* SnGe11 in P-4m2, neutral Ge vacancy (VGe) (site 1 of 6), 24-atom supercell, Ge-rich conditions: AM05+SOC (remark: doubtful: it includes the strain energy of another functional's geometry) formation energy 2.48 eV
* Au5CuBi4, slab cut parallel to the (110) plane, thickness ~12 Å, P replacing the outermost Bi atoms: HSE06 density of states within about 0.2 eV of the Fermi level 0.329 states/eV per atom
* Ba3Sr5Mg in Imm2: PET-MAD-S 1.6 (machine-learned potential) volume 53.3 Å³ per atom
* Ni4Cu3Al7 in Amm2, substitutional Ge impurity at the Al site (GeAl) (site 2 of 7), doped with 14.3% germanium: r²SCAN density of states within about 0.4 eV of the Fermi level 0.276 states/eV per atom